Computed values

We ran ωB97M-V/SMD//B3LYP-D4 with no outer waters on [Fe(CN)4(H2O)2]- in aqueous media (octahedral, doublet, ligand bound by 4 C; ligand, in any protonation state: cyanide) and found that its lowest Wiberg bond order from Fe to the ligand's C is 0.47, its highest Wiberg bond order from Fe to the ligand's C is 0.63 and its iron–water Wiberg bond order (WBO) is 0.22.